Formula; Space group; Case; Theory; Remark; Result
diamond cubic Si; Fd-3m; C on Si's site next to Zn on Si's site, net spin 1 μB at charge -1 and 0 μB at charge -2; HSE06; -; "mass-weighted displacement ΔQ between the charge states (-1/-2) 1.50 amu^½ Å; largest displacement of an atom between the charge states (-1/-2) 0.10 Å"
O vacancy in a stack of amorphous SiO₂ sandwiched between Mo(110) electrodes, with an excess of 1.8 O per nm²; -; interface #1, 1.7 Å from the electrode's outermost atomic layer, first shell of 2 Mo and 1 Si, 8.9×10¹³/cm²; PBEsol; "one site in one model; only metastable here; includes a wider rearrangement of the stack; not checked against measurements"; "formation energy at the electrode's Fermi level (against O2 molecules) 4.26 eV; scavenging energy to move this site's O into the electrode (negative if favourable) (between the electrode's inner atoms) 3.33 eV; energy to move this site's O to the nearer interface (negative if favourable) 0.17 eV"